Simulation summary

## BeB₂C₂ (Pnnm, orthorhombic)
MACE-MPA-0 (machine-learned potential) results
ΔHf: 0.02 eV/atom

## ordered Hf₀.₅Zr₀.₅Ni₂Al (P-6m2, hexagonal)
GGA-PBEsol results
ΔHf: -0.65 eV/atom